DFT results

## non-crystalline InGaZnO₄ formed by cooling at 270 kelvin per picosecond, O atom (bonded to 1 In and 3 Zn at 2.01 to 2.06 Å), defect-free quenched configuration #5
LAK on r2SCAN geometries results
remark: such values missed their lab check; a learned potential made the glass; the sign means little, as η is near 1
NQCC C_Q for ¹⁷O: -1.63 MHz

## gas-phase dissociative electron attachment e⁻ + Ni(CO)2(SMe2) → Ni(CO)2⁻ + Me2S
B2GP-PLYP-D3(BJ)//ωB97X-D3(BJ) results
remark: not checked against measurements; the double hybrid and the other functionals disagree; spin-contaminated
thermochemical threshold at 0 K: 2.78 eV

## clean Pt(111) surface, one impact of a neutral 6.8 eV Xe atom, incidence angle 45° from the surface normal, impact parameters 1.34 and 1.03 Å to two top-layer Pt atoms, slab at 0 K, depth measured from the topmost host atom, positive inward
r2SCAN molecular dynamics results
remark: one trajectory, not a mean
distance between the projectile and the closest atom at time 1.3 fs: 4.43 Å
distance between the projectile and the closest atom at time 24 fs: 3.88 Å
distance between the projectile and the closest atom at time 44.4 fs: 3.42 Å
distance between the projectile and the closest atom at time 64.8 fs: 3.04 Å
distance between the projectile and the closest atom at time 85.5 fs: 2.77 Å
distance between the projectile and the closest atom at time 107.4 fs: 2.54 Å

## B at the Σ7 symmetric tilt GB with (321) boundary plane and [1̄11] rotation axis in fcc Ir, 0.83 nm² per solute atom
r2SCAN meta-GGA results
remark: not checked against measurements
surface segregation energy from an interstitial site in bulk Ir, solute at its most stable site on either fracture surface (negative if bound): -1.88 eV

## SiHI(ads) on NiSi₂(111) with Si termination
rev-vdW-DF2 results
remark: some starts fell apart, so it may be short-lived
adsorbate net charge from Bader charge analysis: 0.07 e
ΔΦ upon adsorption (1 adsorbate per 1.15 nm²): 0.02 eV
highest harmonic vibrational frequency of the adsorbate: 2080 1/cm

## a Se vacancy near the interface of h-BN on monolayer WSe2, 1.6 Å into the monolayer WSe2 from interface 2, at a site bonded to 3 W
TASK results
remark: one site in one model; one charge is only metastable; includes a wider rearrangement of the stack; not converged with the cell's size; the same calculation in HSE06 missed its lab check
(-1/-2) charge transition level above the VBM of monolayer WSe₂: 1.97 eV

## 4H-SiC [P6₃mc], Co interstitial, 4H polytype, charge 0, spin 1/2, about Cs symmetry, nucleus: C with 4 Si at 1.88 to 1.89 Å, 4.76 Å from the atom with the most spin, mean of 2 alike
r2SCAN on HSE06 geometries results
remark: this charge is never the stable one; in a test radical the isotropic part was over 25% off the all-electron value
¹³C Fermi contact term a: 6.33 MHz
dipolar ¹³C hyperfine coupling constant T (A∥ = a_iso + 2T): 1.39 MHz

## α-cristobalite SiO₂(101) surface with 4.9 single silanol groups per nm², Al atom (in C9H23Al2O2; bonded to 2 O and C, and to O of the surface) of the adsorbed product of the step O-SiMe3* + [AlMe2(OiPr)]2 → O-Al2Me3(OiPr)2* + SiMe4 (earlier: SiMe3(NMe2) binds at O-H and loses NMe2 as HNMe2), adsorbed at an areal density of 0.61/nm²
HSE06 ΔSCF on r2SCAN+rVV10 geometries results
remark: not checked against measurements; the product may have lower forms
core-level Al 2p3/2 binding-energy shift (relative to Al bonded to 2 O and 2 C in gaseous [AlMe2(OiPr)]2): 0.69 eV

## B31 NiSi, diffusion of interstitial C, path: the lowest for long-range travel along one line
r2SCAN meta-GGA results
remark: a rival form or path lies close; not checked against measurements
migration volume ΔV_m = ∂E_m/∂P: 1.9 Å^3
strain derivative of the migration barrier for biaxial strain in the (001) plane (tensile positive): -88 meV/%
strain sensitivity of the diffusion (migration) barrier, ∂E_m/∂ε, uniaxial stress along [100], tension positive: -105 meV/%

## Si on W's site in amorphous WSi2, mean over sites
r2SCAN meta-GGA results
remark: not checked against measurements; a learned potential made the glass; the glass settled further at some sites; sites were chosen for an easy hop of the host's atom
E_m (hop into adjacent W vacancy): 0.96 eV

## GaAs, As-site Se, +1 charge state, 1 × 10²⁰ defects per cm³, excluding phonon scattering by free carriers
HSE06 (partly with r2SCAN force constants) + T-matrix and Boltzmann transport results
remark: the same calculation in r2SCAN missed its lab check on dopants that give free carriers; the defect's scattering is probably a little low
mean phonon scattering rate at 0.5 THz due solely to defect-induced IFC changes: 0.0023 ns⁻¹
mean phonon scattering rate at 1 THz due solely to defect-induced IFC changes: 0.049 ns⁻¹
mean phonon scattering rate at 1.5 THz due solely to defect-induced IFC changes: 0.55 ns⁻¹
mean phonon scattering rate at 2 THz due solely to defect-induced IFC changes: 4.4 ns⁻¹
mean phonon scattering rate at 3 THz due solely to defect-induced IFC changes: 6.5 ns⁻¹
mean phonon scattering rate at 4 THz due solely to defect-induced IFC changes: 4.2 ns⁻¹

## hexagonal Ru [P6₃/mmc], freestanding NW (wire axis ∥ [21̄1̄0], D = 1.51 nm), 36 atoms/cell, 300 K, I ∥ wire axis
PBEsol on rescaled r2SCAN geometries results
remark: not checked against measurements; functionals differ widely on its moments; its moments gain little, and may vanish with more k-points; the k-mesh may miscount a channel
ballistic conductance G_b with E_F shifted by -0.2 eV: 33.9 G₀
ballistic conductance G_b with E_F shifted by -0.1 eV: 35.3 G₀
ballistic conductance G_b with E_F shifted by +0.1 eV: 30.5 G₀
ballistic conductance G_b with E_F shifted by +0.2 eV: 27.8 G₀

## a-TiO₂ with an OH site density of 4.1 sites/nm², HfCl4 adsorbed on a full inhibitor layer of ethanol (bound by EtOH + OH* → C2H5O* + H2O; 4.1 per nm²), less one molecule per cell,, 1.46 nm² surface unit cell
transition-state theory on optB88-vdW//r2SCAN+rVV10 results
remark: not checked against measurements; one patch of a glass that a learned potential made; with estimated vibrations
E_a(molecular desorption, 250 °C) in the Arrhenius rate law: 1.98 eV
lg(k_des/s⁻¹), molecular desorption, T = 150 °C: -5.8
lg(k_des/s⁻¹), molecular desorption, T = 250 °C: -1.2
lg(k_des/s⁻¹), molecular desorption, T = 350 °C: 1.8

## CuAl2 [I4/mcm], Al vacancy
r2SCAN + transition-state theory with r2SCAN vibrations results
remark: this method missed its lab check on diffusion in compounds
log10 of the basal-plane defect diffusion coefficient in cm²/s at 300 °C: -7.3

## cyclo[C(CHC)CHCHCHCH](a) → cyclo[C(CHC)CCHCHCH](a) + H(a) step on a RuAl(100) slab with Al termination
harmonic transition-state theory on optB88-vdW//rev-vdW-DF2 results
remark: the same calculation in rev-vdW-DF2 missed its lab check on barriers; the program warned about an electronic state
log10 of the forward rate constant in s⁻¹ at 200 °C: -2.5
log10 of the forward rate constant in s⁻¹ at 300 °C: 0.1
log10 of the forward rate constant in s⁻¹ at 400 °C: 1.9
log10 k_b (s⁻¹ per site, unit coverages) at 300 °C: 2.1

## Si, Te-vacancy complex, net magnetization 1 μB (q = -1), 0 μB (q = -2)
DD-r2SCAN results
remark: it has rearranged away from the named sites; other motions may carry the capture; the carrier moves to other atoms on the way, and a lower barrier may exist; one vibration describes it poorly; such barriers missed their lab check, and real ones can be far lower
Marcus-theory energy barrier to hole capture, initial charge -2: 0.48 eV

## the gas-phase dissociative ionization e⁻ + MoCp(allyl)(CO)2 → Mo(allyl)(CO)2⁺ + Cp + 2 e⁻
r2SCAN-D4//ωB97X-D3(BJ) results
remark: not checked against measurements
thermochemical threshold at 0 K: 11.41 eV

## bixbyite In2O3 [Ia-3], Bi on In's site, in its lowest form at each charge
DD-r2SCAN results
remark: its two charges lie on unlike sites or axes; not checked against measurements
(1+/2+) defect level above the top of the valence band: 2.25 eV
pressure coefficient of ε(+2/+1) − E_V: 14 meV/GPa
pressure dependence of the (+2/+1) level depth below E_C, d(E_C − E_T)/dP: 22 meV/GPa

## dissociation of adsorbed ZnCl₂ into adsorbed ZnCl and Cl on Zn-precovered Rh(111) (11.9 Zn atoms per nm²), 1.01 nm² surface supercell
r2SCAN+rVV10//rev-vdW-DF2 results
remark: the same calculation in rev-vdW-DF2 missed its lab check on clean surfaces' barriers; the surface itself rearranges; the slab's lower magnetic state isn't used; the top lies below the separated reactants or products
apparent activation energy relative to the gas-phase reactant: -3.39 eV

## the reaction CH2CH* → CH2C* + H* on Mo(110)
RPBE//rev-vdW-DF2 results
activation energy (E_a) relative to the adsorbed reactant state: 0.69 eV

## w-Al₀.₆₇Sc₀.₃₃N(0001) capacitor (Pt(111) electrodes, shorted, V = 0), 8 cation planes thick, ordered alloy with zigzag chains of the rarer cation, fcc Pt strained to fit the film, abrupt single-domain model, with 1/3 H added for each outermost cation at its top interface
PBEsol on r2SCAN+rVV10 geometries results
remark: not checked against measurements; such voltages were far off in lab checks, mostly with the wrong sign
built-in potential difference at zero D field (electron SBH, top minus bottom): 0.05 V

## atomistic model 2 of SiO₂ on the basal planes of 4H-SiC, C atom (bonded to 3 Si at 1.99 to 2.00 Å; 0.0 Å from the defect's centre; 0.4 Å into the amorphous SiO2 from the interface at the Si face (0001) of 4H-SiC) at a C dangling bond (backed by three Si, a C adatom over a second-layer C) (charge 0; spin moment 1 μB; 0.4 Å into the amorphous SiO2 from the interface at the Si face (0001) of 4H-SiC) in a stack
r2SCAN ΔSCF on HSE06 geometries results
remark: atoms' shifts narrowly missed their lab check; one small model of the interface; the mean of any spin-split line
E_B(C 1s, with defect) − E_B(C 1s, same atom without defect): 0.06 eV

## am-Ga₂O₃, O atom (bonded to 3 Ga; 2.82 Å from the defect) at interstitial H (charge +1; as a hydroxyl; nearest metals Ga at 2.4 Å, Ga at 2.5 Å, Ga at 2.5 Å, Ga at 2.7 Å and Ga at 2.8 Å)
HSE06 on r2SCAN geometries results
remark: such values missed their lab check; a learned potential made the glass
NQCC C_Q for ¹⁷O: 6.91 MHz

## the gas-phase reaction CoCl2(tmeda) + HF → CoFCl(tmeda) + HCl, tmeda: tetramethylethylenediamine
transition-state theory on ωB97M(2)//PBE0-D3(BJ) results
remark: not checked against measurements; the saddle lies below the separated products; the barrier from the reactants' complex may be much higher
log10(k_obs/s⁻¹) under pseudo-first-order conditions, 100 Pa co-reactant, 200 °C: 0.3
log10(k_obs/s⁻¹) under pseudo-first-order conditions, 100 Pa co-reactant, 300 °C: 0.7
log10(k_obs/s⁻¹) under pseudo-first-order conditions, 100 Pa co-reactant, 400 °C: 0.9

## dissociative electron capture by gaseous InCl₂I to give InClI + Cl⁻
CCSD(T)//ωB97X-D3(BJ) results
remark: not checked against measurements
thermochemical threshold at 0 K: 0.11 eV

## cubic Al [Fm3̄m], antimony replacing aluminum at the intrinsic stacking fault on the (111) plane
r2SCAN (VASP) results
relaxation volume at a bulk-like site far from the fault plane: 12.1 Å^3

## wet-chemical oxidation of silicon by an aqueous NH₃/H₂O₂ mixture as modeled at the Si-Si bond of the Si(SiH₃)₂(OH)-SiH₃ cluster, 1 mol dm⁻³ preassociated etchant, 3 further water molecules treated explicitly, oxidation in more than one elementary step
ωB97M-V/SMD//B3LYP-D4 results
remark: this method missed its lab check
G_rel of the reactant complex (RC) at 25 °C, with the infinitely separated reactants set to zero: 16.0 kJ/mol
Gibbs free energy of the first transition state (Si-O bond formation and H transfer) relative to the separated reactants at 25 °C: 52.2 kJ/mol
G_rel of the intermediate (adduct, 25 °C, separated reactants as reference): 34.0 kJ/mol
ΔG(25 °C) for separated reactants → TS2 (Si–Si and O–O cleavage with Si–O formation and H transfer): 50.2 kJ/mol
product-complex free energy at 25 °C, referenced to the free reactants: -502.0 kJ/mol

## cubic C [Fd3̄m], V_C at the 60° perfect dislocation core, Burgers vector 1/2⟨110⟩, line along ⟨110⟩, glide plane (111), core structure: glide set, with a 5/7 ring and its core atoms paired along the line, one defect per 10.1 Å of line
r2SCAN meta-GGA results
core-centre distance of the minimum-energy site, charge 0: 2.6 Å
excess Voronoi volume of its most stable site in the clean dislocation core, for charge state 0: -0.3 %

## breakup of free CH₃I⁻ (a cluster of weakly interacting fragments) into the CH₂I⁻ anion and neutral H
ωB97M-V//ωB97X-D3(BJ) results
remark: not checked against measurements
dissociation energy D_0: 3.89 eV

## zinc-blende GeSi [F4̄3m], Si-site Re
DD-RSH-CAM results
remark: a charge may not be stable
most positive thermodynamically stable charge state: 1 e

## w-ZnO:Ca with Ca at 25% of cation sites, (0001) film, ε_xx = ε_yy = 0%, single SQS cell (Zn₃₆Ca₁₂O₄₈), single ferroelectric domain
r2SCAN meta-GGA results
remark: not checked against measurements
elastic stiffness C11: 172 GPa
elastic stiffness C12: 112 GPa
elastic stiffness C13: 100 GPa
elastic stiffness C33: 136 GPa
elastic stiffness C44: 35 GPa

## sinoite (Si₂N₂O), O-site F complexed with the O vacancy, charge +1, C1 but nearly Cs symmetry, atom: the defect's F, with 2 Si as neighbours
RPBE at r2SCAN's lattice results
highest local vibrational mode (LVM) frequency with only this atom allowed to move: 446 1/cm